Calculated properties

crystal  symmetry  case  functional  result
cubic CrCo2In  Fm-3m  with the lattice vectors of TiCo2In  PBEsol+DMFT  maximum dynamically screened moment of a d shell in the paramagnetic state 3.470 μ_B; largest unscreened (instantaneous) d-shell local moment 3.738 μ_B
hexagonal Ti4InMgC2  P-6m2  -  SCAN  average DOS within approximately ±0.2 eV of the Fermi level 0.525 states/eV per atom